Compound & Case & Functional & Remark & Result \\
\hline
the reaction MoF* → Mo* + F* on Mo(321) & - & r2SCAN+rVV10//rev-vdW-DF2 & the same calculation in rev-vdW-DF2 missed its lab check & ETS − EIS, with the adsorbed reactant as initial state 0.30 eV \\
CNC(CH2)NC* → CH2CNC* + CN* on Ru(0001) precovered with 3.9 N atoms/nm² & 1.02 nm² cell & rev-vdW-DF2 & this method missed its lab check on clean surfaces' barriers; the layer rearranges into a higher form than its reference, and a lower one may exist; the search may have missed a lower arrangement of the layer & ETS − EIS, with the adsorbed reactant as initial state 1.10 eV; reverse activation energy relative to the separately adsorbed products 0.86 eV; ΔEa,app (covered − clean), with gas-phase reference states 1.14 eV \\